{"compound": "otherwise clean Si0.5Ge0.5(001)-2×1, strained to the lattice of Si (−2.0%)", "system": "reaction SiHCl* → SiCl* + H* (decomposition of an adsorbed fragment; the group's H moves to a surface Ge atom that is bonded to its site) bridging neighbouring atoms of two dimers in one row (Si and Si), 2.36 nm² cell", "method": "r2SCAN+rVV10", "remark": "one random arrangement of the alloy; the reference surface relaxed to a lower form", "R(H-Ge) in the transition-state geometry, new bond [Å]": 1.71, "TS bond length of the Si–H bond that is cleaved [Å]": 1.99, "lower bound on ν‡ (imaginary mode, absolute value) [cm^-1]": 539}